According to r2SCAN on r2SCAN+rVV10 geometries, a free-standing ZrO<sub>2</sub> slab (parent phase: non-polar orthorhombic Pbcn, orientation: (001), cation layers: 6) (indexed on a 5.0 × 5.6 × 5.2 Å cell, with 2 H2O taken up on each face per 28 Å² cell) (remark: the same calculation in r2SCAN+rVV10 missed its lab check; the Pbcn crystal isn't quite a minimum; it may have no barrier to the lower form; only metastable) has a surface energy σ (mean of both faces, relative to the crystal and free H2O at 0 K) of -0.24 J/m^2.